DFT results

Formula; System; Method; Result
third transition state in the aqueous oxidation of the Si-Ge bond of SiF3-Ge(SiH3)3 (a cluster model of SiGe) by peracetic acid; "3 further explicit waters, etchant at 1 mol/L, multistep oxidation; at this point: Ge-O forms, Si-Ge breaks and O-O breaks"; ωB97M-V/SMD//B3LYP-D4; "Si-Ge Wiberg bond order (bond to the leaving group) 0.66; intrinsic atomic orbital (IAO) charge on the Si center 1.72 e; IAO charge q(Ge) of the leaving atom -0.36 e"
second transition state in the aqueous oxidation of the Si-Ge bond of Si(GeH3)(OH)2-GeH3 (a cluster model of SiGe) by H2O2; "6 further explicit waters, etchant at 1 mol/L, multistep oxidation; at this point: Ge-O forms, Si-Ge breaks, O-O breaks and 2 H transfers"; ωB97M-V/SMD//B3LYP-D4; "Si-Ge Wiberg bond order (bond to the leaving group) 0.66; intrinsic atomic orbital (IAO) charge on the Si center 1.32 e; IAO charge q(Ge) of the leaving atom 0.11 e"
the first intermediate in the aqueous cleavage of the Si-Ge bond of Si(OH)-Ge at a corner of a ten-atom cage cut from silicon and capped with H, as on a (111) face, with Si elsewhere (a cluster model of SiGe) by F⁻; "3 further explicit waters, etchant at 1 mol/L, associative path; at this point: adduct"; ωB97M-V/SMD//B3LYP-D4; "Si-Ge Wiberg bond order (bond to the leaving group) 0.34; intrinsic atomic orbital (IAO) charge on the Si center 1.02 e; IAO charge q(Ge) of the leaving atom -0.31 e; Si–F Wiberg index for the newly created bond 0.49"
aqueous Si(OH)2F-GeH3; before any attack on the bond shown by the dash; ωB97M-V/SMD//B3LYP-D4; "Si-Ge Wiberg bond order (bond to the leaving group) 0.90; intrinsic atomic orbital (IAO) charge on the Si center 1.64 e; IAO charge q(Ge) of the leaving atom 0.14 e; E_HOMO -10.165 eV; LUMO energy (may be a diffuse state) 0.762 eV"
the first transition state in the aqueous cleavage of the Si-Ge bond of Si(OH)F2-GeH3 (a cluster model of SiGe) by HF2⁻; "3 further explicit waters, etchant at 1 mol/L, associative path; at this point: Si-F forms"; ωB97M-V/SMD//B3LYP-D4; "Si-Ge Wiberg bond order (bond to the leaving group) 0.90; intrinsic atomic orbital (IAO) charge on the Si center 1.64 e; IAO charge q(Ge) of the leaving atom 0.16 e; WBI of the forming Si–F bond 0.18"
the first transition state in the aqueous cleavage of the Si-Ge bond of SiH2(OH)-GeH3 (a cluster model of SiGe) by acid hydrolysis with H3O⁺; "3 further explicit waters, etchant at 1 mol/L, direct path with no adduct; at this point: Si-O forms, Si-Ge breaks and H transfer"; ωB97M-V/SMD//B3LYP-D4; "Si-Ge Wiberg bond order (bond to the leaving group) 0.23; intrinsic atomic orbital (IAO) charge on the Si center 1.31 e; IAO charge q(Ge) of the leaving atom -0.36 e; WBI of the forming Si–O bond 0.66"
third transition state in the aqueous cleavage of the Si-Ge bond of Si(GeH3)(OH)2-GeH3 (a cluster model of SiGe) by HF with HCl; "3 further explicit waters, etchant at 1 mol/L, its parts already together, associative path; at this point: Si-Ge breaks"; ωB97M-V/SMD//B3LYP-D4; "Si-Ge Wiberg bond order (bond to the leaving group) 0.19; intrinsic atomic orbital (IAO) charge on the Si center 1.52 e; IAO charge q(Ge) of the leaving atom -0.36 e"
transition state in the aqueous cleavage of the Si-Ge bond of SiH3-GeH3 (a cluster model of SiGe) by HF with H3O⁺; "3 further explicit waters, etchant at 1 mol/L, its parts already together, direct path with no adduct; at this point: Si-F forms, Si-Ge breaks and 3 H transfers"; ωB97M-V/SMD//B3LYP-D4; "Si-Ge Wiberg bond order (bond to the leaving group) 0.51; intrinsic atomic orbital (IAO) charge on the Si center 0.85 e; IAO charge q(Ge) of the leaving atom -0.18 e; WBI of the forming Si–F bond 0.42"
the second transition state in the aqueous oxidation of the Si-Ge bond of SiF3-Ge(GeH3)3 (a cluster model of SiGe) by HO2⁻; "3 further explicit waters, etchant at 1 mol/L, multistep oxidation; at this point: Ge-O forms, Si-Ge breaks, O-O breaks and H transfer"; ωB97M-V/SMD//B3LYP-D4; "Si-Ge Wiberg bond order (bond to the leaving group) 0.56; intrinsic atomic orbital (IAO) charge on the Si center 1.84 e; IAO charge q(Ge) of the leaving atom -0.18 e"
TS1 for Si–Ge bond cleavage in Si(SiH3)2(OH)-GeH3 (SiGe cluster model) by aqueous OH⁻; "3 further explicit waters, etchant at 1 mol/L, associative path; at this point: Si-O forms and H transfer"; ωB97M-V/SMD//B3LYP-D4; "Si-Ge Wiberg bond order (bond to the leaving group) 0.94; intrinsic atomic orbital (IAO) charge on the Si center 0.56 e; IAO charge q(Ge) of the leaving atom 0.19 e; WBI of the forming Si–O bond 0.08"
first-formed intermediate in the aqueous reaction of HF2⁻ with the SiGe model cluster Si(GeH3)(OH)F-GeH3 that breaks the silicon–germanium bond; "3 further explicit waters, etchant at 1 mol/L, associative path; at this point: adduct"; ωB97M-V/SMD//B3LYP-D4; "Si-Ge Wiberg bond order (bond to the leaving group) 0.89; intrinsic atomic orbital (IAO) charge on the Si center 1.25 e; IAO charge q(Ge) of the leaving atom 0.13 e"
the second intermediate in the aqueous oxidation of the Si-Ge bond of SiH(OH)2-GeH3 (a cluster model of SiGe) by H2O2 with HF; "3 further explicit waters, etchant at 1 mol/L, its parts already together, multistep oxidation; at this point: adduct"; ωB97M-V/SMD//B3LYP-D4; "Si-Ge Wiberg bond order (bond to the leaving group) 0.89; intrinsic atomic orbital (IAO) charge on the Si center 1.24 e; IAO charge q(Ge) of the leaving atom 0.15 e"